DFT results

crystal & symmetry & theory & remark & ω_max(Γ) [cm⁻¹] \\
\hline
Ge2S3 & Pnma & r²SCAN+rVV10 & without LO-TO splitting & 364 \\
lead orthovanadate & P21/c & r²SCAN & without LO-TO splitting & 865 \\
CoNb2S6 & P-1 & r²SCAN+rVV10 & without LO-TO splitting & 414 \\
Sr3LaMn2W2O12 & P1 & r²SCAN+U & without LO-TO splitting & 797 \\